DFT results

BiPbAu (space group F-43m)
functional: anisotropic Eliashberg theory in PBEsol, with spin-orbit coupling
superconducting transition temperature from anisotropic Eliashberg theory including spin-orbit coupling: 1.1 K